DFT results

compound & symmetry & system & theory & magnetic moment [μ_B/atom] \\
\hline
Heusler Ni2MnSn & Fm-3m & (110) surface, 4.2 Å film & PBEsol & 1.1 \\